First-principles data

With r2SCAN, we obtain for a Zn atom (bonded to 4 O; 3.25 Å from the defect) at interstitial H (charge -1; as a hydroxyl; nearest metals Zn at 2.7 Å, In at 2.8 Å, Ga at 2.8 Å, In at 3.0 Å and Zn at 3.1 Å) in a-InGaZnO4 at a low density of 5.24 g/cm³ (remark: such values missed their lab check; a learned potential made the glass; metals trap two of the electrons, and in HSE06 such forms are almost never as stable as charge +1; includes a lasting rearrangement of the glass; the sign means little, as η is near 1) a quadrupole coupling C_Q of ⁶⁷Zn of -11.2 MHz and a field-gradient asymmetry η of 0.96.